DFT results

Formula  System  Theory  Remark  Result
a-HfO2 slab with 6.7 surface OH per nm²  reaction O-H* + Hf(MeCp)2Me2 → O-Hf(MeCp)2Me* + CH4 (Hf(MeCp)2Me2 = dimethylbis(methylcyclopentadienyl)hafnium) at a full inhibitor layer of bis(dimethylamino)dimethylsilane (bound by SiMe2(NMe2)2 + H* → SiC4H12N* + C2H7N; 1.7 per nm²), at a gas pressure of 10 Pa, in a 1.19 nm² simulation cell  transition-state theory on HSE06-D3(BJ)//r²SCAN+rVV10  not checked against measurements; crowded by its periodic images; one patch of a glass that a learned potential made; with estimated vibrations  Arrhenius activation energy of the reaction from the adsorbed state at 250 °C 1.71 eV; log10 k_fwd (k_fwd in s⁻¹, adsorbed reactant) at 250 °C -5.2
surface reaction Mo(NH)(OH)Cl(ads) → Mo(NH)Cl(ads) + OH(ads) on Mo/N-terminated β-Mo2N(001)  -  optB88-vdW//rev-vdW-DF2  the same calculation in rev-vdW-DF2 missed its lab check  activation energy from the adsorbed reactant 0.61 eV
the gas-phase dissociation 1,3-C4H6⁺ → CH2CHCHCH⁺ (rearranged) + H  parent molecule: 1,3-butadiene  ωB97M-V//ωB97X-D3(BJ)  not checked against measurements  fragmentation energy at 0 K 2.85 eV
β-Si3N4(0001) with 6.0 OH and 6.0 NH per nm²  reaction O-H* + Ru(EtCp)2 → O-Ru(EtCp)* + EtCpH (Ru(EtCp)2 = bis(ethylcyclopentadienyl)ruthenium) at a full inhibitor layer of bis(dimethylamino)dimethylsilane (bound by SiMe2(NMe2)2 + H* → SiC4H12N* + C2H7N; 2.0 per nm²), less one molecule per cell,, 1.50 nm² cell  rev-vdW-DF2//r²SCAN+rVV10  not checked against measurements; the slab has a lower form  energy of the adsorbed products relative to the separated reactants 0.33 eV; net reaction energy with reactants and products at infinite separation 1.76 eV
formation of HF* and Ir* from IrF* and H* on the Si-terminated (011) surface of IrSi (lattice constants b < a < c)  -  optB88-vdW//rev-vdW-DF2  the same calculation in rev-vdW-DF2 missed its lab check; the saddle is only one stage's, and another may be higher; DFT didn't follow the whole path  activation barrier with respect to the separately adsorbed reactants 0.72 eV
non-crystalline In–Ga–Zn oxide with [In]:[Ga]:[Zn] = 4:2:3  O atom (bonded to 3 In; 2.98 Å from the defect) at an O vacancy (charge 0; the missing O was bonded to 2 In and 1 Ga; nearest metals Ga at 1.6 Å, In at 1.8 Å, In at 1.9 Å, In at 3.1 Å and Ga at 3.3 Å)  DFT-r2SCAN  such values missed their lab check; a learned potential made the glass  NQCC C_Q for ¹⁷O 4.46 MHz; EFG asymmetry parameter η 0.40
the third transition state in the aqueous cleavage of the Ge-O bond of Ge(OH)2F-OSiH3 (a cluster model of SiGe's oxide) by acid hydrolysis with H3O⁺  3 further explicit waters, etchant at 1 mol/L, associative path; at this point: Ge-O breaks  ωB97M-V/SMD//B3LYP-D4  -  WBI(Ge–O_leaving) 0.08; intrinsic atomic orbital (IAO) charge on the Ge center 1.85 e; IAO-derived partial atomic charge on the O being displaced -0.89 e
intermediate in the aqueous oxidation of the In-P bond of In(OH)2(H2O)-PH2 (a cluster model of InP) by Cl2  3 further explicit waters, etchant at 1 mol/L, multistep oxidation; at this point: with the bond whole and no new group other than water on the metal after the oxidant has split  B3LYP-D4/C-PCM  -  In–P distance to the leaving group 2.805 Å